## gas-phase dissociative ionization e⁻ + AlMe2(StBu) → AlMe2 + StBu⁺ (rearranged) + 2 e⁻
r2SCAN-D4//ωB97X-D3(BJ) results
remark: not checked against measurements
thermochemical threshold energy at 0 K: 10.06 eV

## gaseous MoH(OSiH2OSiH2OSiH3)Cp2
ωB97X-D3(BJ) results
dipole moment: 6.36 D

## gas-phase dissociative ionization e⁻ + SiMe2(OMe) → SiMe(OMe) + CH3⁺ + 2 e⁻
r2SCAN-D4//ωB97X-D3(BJ) results
remark: not checked against measurements
thermochemical threshold energy at 0 K: 12.44 eV

## C54 TiSi2(001) / 7 atomic planes of N-terminated rock-salt TiN(111) / bcc Mo(110) junction, layers given bottom to top with 7, 18 and 20 surface cells, strained no more than 3.1%, close-packed directions each rotated from the preceding crystal's by 15° then 0°, cell chosen with a < b < c
PBEsol results
remark: the same calculation in r2SCAN missed its lab check; an idealized interface; a lower structure may exist
work of adhesion (between the lower TiSi2 and the TiN): 3.54 J/m²
work of adhesion (between the TiN and the upper Mo): 5.60 J/m²

## bare Rh(111), Ru atom (in O3Ru; bonded to 3 O, and to Rh of the surface) of reacted RuO4 (split into O3Ru (on Rh) and O (on Rh)), coverage 1.01 per nm²
r2SCAN+rVV10 results
remark: other products may be lower
shortest bond length Ru-O: 1.67 Å
longest bond length Ru-O: 1.81 Å
bond length Ru-Rh (to the surface): 2.62 Å
height above the adsorbate-free surface's top heavy atom: 2.3 Å

## amorphous SiO₂ with a surface OH density of 4.1 nm⁻², etch step (*O)2SiF2 + H(g) → (*O)SiF2• + *OH (H• breaking the Si-O back bond, from the O side; once the site has reacted with 1 HF), site with one Si having initial d(Si–F) = 1.57, 1.58 Å and d(Si–O) = 1.60, 1.61 Å, breaking the 1.61 Å bond, cell area 1.45 nm²
HSE06-D3(BJ)//r2SCAN+rVV10 with a ωB97M-V cluster correction results
remark: r2SCAN+rVV10 missed its lab check on barriers; a lower path may exist; one patch of a glass that a learned potential made; one site of one small amorphous model; semilocal DFT tends to lower or remove radicals' barriers; the surface is metastable, as it has a lower form
activation barrier (from the adsorbed state): 1.65 eV
transition-state energy (relative to the separated reactants): 1.66 eV
reverse barrier: 1.11 eV
overall barrier (largest rise from any state to a later one): 1.66 eV

## clean strained-Si (001) surface (2×1, −1.5% in-plane strain), reaction Ga (second layer) + Si (top layer) → Ga (top layer) + Si (second layer) (direct exchange between the top two layers; the two bonded atoms swap places directly, with no adatom or vacancy to help), 2.29 nm² simulation cell
transition-state theory on HSE06-D3(BJ)//r2SCAN+rVV10 results
remark: not checked against measurements; its electronic state is in doubt
log10 of the rate constant of crossing the barrier in s⁻¹ (from an intermediate, 400 °C): 4.3
log10 of the rate constant of crossing the barrier in s⁻¹ (from an intermediate, 600 °C): 6.4
log10 of the rate constant of crossing the barrier in s⁻¹ (from an intermediate, 800 °C): 7.7
log10 of the rate constant of crossing the barrier in s⁻¹ (from an intermediate, 1000 °C): 8.6

## wurtzite Ga0.75Sc0.25N with In on 8.33% of the cation sites, stress-free, one quasi-random Ga32Sc12In4N48 cell
r2SCAN+rVV10 results
remark: not checked against measurements
longitudinal sound speed along c at open circuit: 7.14 km/s